Simulation summary

PBE run on Bi1 Ga4 P3 [P-4m2, No. 115] (remark: doubtful) finished: density of states within about 0.2 eV of the Fermi level = 0.031 states/eV per atom
PET-OMat-S (machine-learned potential) run on Ag2 La1 [P6/mmm, No. 191] finished: formation energy = -0.31 eV/atom
PBE0@PBE run on MoSSe, sheet, -2% biaxial strain in its plane finished: calculated band gap = 2.80 eV
AM05 run on Al1 As1 In2 P2 [P3m1, No. 156], (0001)-plane biaxial strain: +1.5% finished: electron effective mass = 0.05 m_e